DFT results

Calculations on VRh in Cmmm, orthorhombic (-3% biaxial strain parallel to (001)) with PBEsol+SOC yield a mean density of states in a window of roughly ±0.2 eV centred on EF of 0.803 states/eV per atom and a mean Fermi velocity ⟨vF⟩ of 2.502 10⁵ m/s.